Q: What does PBE give for Li2VNbO6 (R3)?
A: The lowest optical phonon at the zone centre (negative if imaginary) is 150.0 cm⁻¹.

In the lab, Hg1 Tm1 (Pm-3m) shows a = 3.632 Å (CsCl type, 298 K).
Task: estimate the PBE result for Hg1 Tm1 (Pm-3m).
Answer: lattice constant a 3.750 Å, density 11.64 g/cm³ and mean distance to the nearest neighbour 3.247 Å

Task: estimate the PW91 result for a 2D slab of S1 Sb2 Te2 (+2.4% equibiaxial in-plane strain).
Answer: ionization potential 5.39 eV

Q: What does PBE+U give for Fe2 O3 Rb2 (Pnma)?
A: The largest spin moment on one atom is 3.640 μB.

Task: estimate the MACE-MPA-0 (machine-learned potential) result for Ba2 Cu1 La2 O6 (I4/mmm).
Answer: bulk modulus 93 GPa

Task: estimate the LAK result for MoPt2-type VPt2 (Immm) ((100) in-plane biaxial strain of +2.4%, no out-of-plane cell relaxation).
Answer: density of states within about 0.2 eV of the Fermi level 0.652 states/eV per atom and mean Fermi velocity 5.014 10⁵ m/s

Q: What does PET-OMAD-S (machine-learned potential) give for Nb1 Ta1 W2 (F-43m)?
A: The longitudinal speed of sound in a polycrystal is 4.422 km/s, the transverse speed of sound in a polycrystal is 2.042 km/s and the elastic Debye temperature is 269.0 K.

Task: estimate the CHGNet 0.3.0 (machine-learned potential) result for O1 Zn1 (R-3m) (fixed NiO cell).
Answer: highest zone-centre vibration of the computed cell 579.3 cm⁻¹

Q: What does PBEsol give for Co1 Fe3 Ni8 (Pmmm) (ε_biax = -1.5% in the (100) plane)?
A: The lattice constant a is 3.531 Å, the lattice constant b is 3.460 Å, the lattice constant c is 10.24 Å, the density is 9.234 g/cm³, the mean distance to the nearest neighbour is 2.426 Å and the shortest distance from Fe to its first shell of neighbours is 2.416 Å.

Task: estimate the PBEsol result for Ga2AlN3 (P3m1) (-1% biaxial strain in the (11-20) plane).
Answer: strain normal to the (11-20) plane 0.671 %

Q: What does PBE give for B1 Cr2 La1 O6 (R32) (remark: not the ground state)?
A: The magnetic moment is 0.60 μB/atom.

Q: What does PBEsol0 give for In2 N5 Sc3 (I4/mmm) (remark: doubtful: the step to a band edge, which was taken from another method's bands, may not hold here)?
A: The calculated band gap is 1.94 eV.